Simulation summary

r²SCAN gives TiCo (100) in Pnma (5.2 Å thick layer) a mean NN distance of 2.388 Å, a separation of the film's two opposite outermost atomic planes of 4.199 Å and a minimum distance between any two atoms of 2.374 Å.
HSE06 predicts that Hg substituting for Ga in Sr3Ga2P4 in C2/c (1 in 8) has a computed largest E_g near the Fermi energy of 1.613 eV and a computed energy separation between the highest filled and lowest empty states of 0.000 eV.